Simulation summary

## MnSe (manganese(II) selenide), (001) slab, ca. 10 Å thick
DFT (PBE) results
magnetic moment per atom: 2.03 Bohr magnetons per atom